Calculated properties

Crystal, System, Method, Remark, Result
CHCHCCHCH/Ni(111), -, r²SCAN+rVV10//rev-vdW-DF2, the same calculation in rev-vdW-DF2 missed its lab check, formation energy relative to CH4(g) and H2(g) 5.59 eV
single Cl-for-O substitution in an amorphous oxide with cation composition In:Ga:Zn = 2:1:2, "at an O site originally bonded to Zn at 1.88 Å, Ga at 2.07 Å, In at 2.16 Å, In at 2.34 Å, Fermi level at the conduction band minimum, against ½Cl2 and ½O2", DD-PBE0, a learned potential made the glass; not checked against measurements; one site in one model, formation energy of the defect in the +1 charge state 2.31 eV; formation energy of the defect in the -1 charge state 2.75 eV
"SiHCl2/NiSi(111) (Ni/Si termination, Cp precoverage 1.9 nm⁻²)", 1.54 nm² cell, r²SCAN+rVV10//rev-vdW-DF2, the same calculation in rev-vdW-DF2 missed its lab check on clean surfaces, "formation energy (gas-phase references: HCl, SiH4, H2) -2.98 eV"
WO(C2H4)F3/W(110), -, r²SCAN+rVV10//rev-vdW-DF2, the same calculation in rev-vdW-DF2 missed its lab check, "reaction energy of formation from solid tungsten and the gases CH4, HF, H2O and H2 -3.71 eV"
CH2CH adsorbed on the Si-terminated NbSi2(10-12) surface, -, RPBE//rev-vdW-DF2, the same calculation in rev-vdW-DF2 missed its lab check, formation energy relative to CH4(g) and H2(g) 2.17 eV
Ta((CH3)3CN)(N(CH3)2)2(NH) adsorbed on N-terminated ε-TaN(10-11), -, optB88-vdW//rev-vdW-DF2, the same calculation in rev-vdW-DF2 missed its lab check, "formation energy relative to Ta(s), CH4(g), NH3(g) and H2(g) 0.63 eV"
CH2CC adsorbed on Mo(111), -, optB88-vdW//rev-vdW-DF2, the same calculation in rev-vdW-DF2 missed its lab check, formation energy relative to CH4(g) and H2(g) 2.20 eV
CH3CHCHCH2/Ir(211), -, optB88-vdW//rev-vdW-DF2, the same calculation in rev-vdW-DF2 missed its lab check, formation energy relative to CH4(g) and H2(g) 1.29 eV
F on O's site in amorphous InGaZnO4, "at an O site originally bonded to Ga at 1.84 Å, Ga at 1.88 Å, Zn at 2.03 Å, Fermi level at the conduction band minimum, against ½F2 and ½O2", r2SCAN, a learned potential made the glass; not checked against measurements; one site in one model, formation energy of the defect in the +1 charge state -0.72 eV
Ru(CH3C(O)CC(CH3)O)(acac) adsorbed on Al-terminated RuAl(100), acac: acetylacetonate, optB88-vdW//rev-vdW-DF2, the same calculation in rev-vdW-DF2 missed its lab check, "formation energy relative to Ru(s), CH4(g), H2O(g) and H2(g) 5.87 eV"
adsorbed AlH3Cl on Al/Rh-terminated RhAl(110), -, rev-vdW-DF2, this method missed its lab check, formation energy E_f with respect to solid aluminum and gaseous HCl and H2 -3.35 eV
interstitial oxygen in amorphous indium gallium zinc oxide (In:Ga:Zn = 10:1:1), "at a site where it rests at charge 0 as a peroxide ion, with O bonded to In at 2.09 Å, In at 2.24 Å, and O bonded to Zn at 2.06 Å, In at 2.14 Å, Fermi level at the conduction band minimum, against ½O2", r2SCAN, "a learned potential made the glass; not checked against measurements, and a related check on crystals missed; one site in one model", formation energy of the defect in the 0 charge state 0.69 eV; formation energy of the defect in the -2 charge state -0.61 eV
SiFI2 adsorbate on the silicon-terminated (112) face of tetragonal-phase WSi2, -, r²SCAN+rVV10//rev-vdW-DF2, "the same calculation in rev-vdW-DF2 missed its lab check; the surface itself rearranges; some starts fell apart, so it may be short-lived", "formation energy referenced to gas-phase HF, SiH4, HI and H2 -4.21 eV"
Ru(cyclo[CH2CHCHCHCHCH]) adsorbed on Ru/Si-terminated CsCl-type RuSi(110), -, RPBE//rev-vdW-DF2, the same calculation in rev-vdW-DF2 missed its lab check, formation energy E_f with respect to solid ruthenium and gaseous CH4 and H2 7.66 eV
F on O's site in amorphous In-Ga-Zn oxide (In:Ga:Zn = 2:3:1), "at an O site originally bonded to Ga at 1.86 Å, In at 2.05 Å, Ga at 2.23 Å, Fermi level at the conduction band minimum, against ½F2 and ½O2", DD-PBE0, a learned potential made the glass; not checked against measurements; one site in one model; may include the glass's own relaxation, formation energy of the defect in the +1 charge state -0.10 eV; formation energy of the defect in the -1 charge state -0.73 eV
Ru(CH2C(CH)CH2)(C6H6) adsorbed on Ru(0001) precovered with 12.6 O per nm², 1.59 nm² cell, RPBE//rev-vdW-DF2, the same calculation in rev-vdW-DF2 missed its lab check on clean surfaces, "formation energy E_f with respect to solid ruthenium and gaseous CH4 and H2 15.71 eV; change in adsorbate binding energy from the clean surface (positive = weakened, negative = strengthened) 3.77 eV"
chlorine substituting for oxygen in amorphous indium zinc oxide with In:Zn = 1:2, "at an O site originally bonded to Zn at 1.96 Å, Zn at 2.03 Å, In at 2.06 Å, In at 2.46 Å, Fermi level at the conduction band minimum, against ½Cl2 and ½O2", DD-PBE0, a learned potential made the glass; not checked against measurements; one site in one model; a lower form of another sort isn't counted, formation energy of the defect in the +1 charge state 1.35 eV
ZrCpCl adsorbed on Si-terminated ZrSi2(021) (axes c < a < b), -, RPBE//rev-vdW-DF2, the same calculation in rev-vdW-DF2 missed its lab check, "formation energy relative to Zr(s), CH4(g), HCl(g) and H2(g) 2.97 eV"
adsorbed CHC on Al/Co-terminated CoAl(110), -, optB88-vdW//rev-vdW-DF2, the same calculation in rev-vdW-DF2 missed its lab check, formation energy relative to CH4(g) and H2(g) 2.46 eV
single F-for-O substitution in an amorphous oxide with cation composition In:Ga:Zn = 1:3:6, "at an O site originally bonded to Ga at 1.82 Å, Ga at 1.90 Å, Zn at 2.02 Å, Fermi level at the conduction band minimum, against ½F2 and ½O2", HSE06 (relaxed in HSE06), a learned potential made the glass; not checked against measurements; one site in one model, formation energy of the defect in the +1 charge state -0.75 eV
oxygen vacancy (V_O) close to the interface between amorphous Al2O3 and amorphous InGaZnO4, "1.4 Å into the amorphous Al2O3 from interface 2, at a site bonded to 3 Al, Fermi level at the VBM of amorphous InGaZnO4, against O2 molecules", r2SCAN, one site in one model; a nearby site is lower; a lower state of another sort isn't counted; not converged with the cell's size; a lower structure may be missing; not checked against measurements, "formation energy, charge state +2 1.62 eV"
Hf(NH)F adsorbed on Hf/N-terminated HfN(100), -, rev-vdW-DF2, this method missed its lab check, "formation energy relative to Hf(s), HF(g), NH3(g) and H2(g) -3.23 eV"
adsorbed N(CH3)2 on Si/Ti-terminated Ti5Si3(0001), -, optB88-vdW//rev-vdW-DF2, the same calculation in rev-vdW-DF2 missed its lab check; the program warned about an electronic state, "formation energy (gas-phase references: CH4, NH3, H2) 0.19 eV"
O vacancy near the interface of a-Al2O3 on In2O3(001) in the bixbyite (Ia-3) structure, "1.9 Å into the amorphous Al2O3 from interface 2, at a site bonded to 3 Al, Fermi level at the VBM of bixbyite In2O3, against O2 molecules", HSE06, one site in one model; not checked against measurements, "formation energy, charge state +1 2.07 eV; formation energy, charge state 0 5.89 eV"